perite (PbBiO₂Cl), temperature: 300
functional: Boltzmann equation in r2SCAN
r²SCAN-calculated mean κ_ph at room temperature: 2.67 W/m·K
r2SCAN BTE phonon thermal conductivity κ_ph in the direction of poorest heat conduction at room temperature: 0.83 W/m·K
anisotropy factor κ_lat(max)/κ_lat(min) at room temperature from the BTE with the r2SCAN meta-GGA: 4.46
⟨Γ/ω⟩ (phonon BTE, r2SCAN, 300 K): 3.8 %
fraction of the phonon thermal conductivity carried by interband tunneling at room temperature (r2SCAN BTE): 7 %

Pb₅Bi₂O₄F₈ (space group #44)
functional: r2SCAN meta-GGA
high-frequency dielectric constant ε_∞ (r2SCAN): 4.40